{"formula": "aqueous-phase [Pt(C3H4N2)(OH)4(H2O)]", "case": "octahedral, singlet, ligand bound by 1 ring N, protonated at ring N; ligand, in any protonation state: pyrazole", "xc": "B3LYP-D4/C-PCM with 12 explicit outer waters", "average Pt–N(ring) bond length [Å]": 2.037, "mean Pt–OH bond distance [Å]": 2.006, "average Pt–Ow bond distance [Å]": 2.074, "number of H-bonds donated to outer-shell waters": 5, "number of hydrogen bonds accepted from outer-sphere water molecules": 6}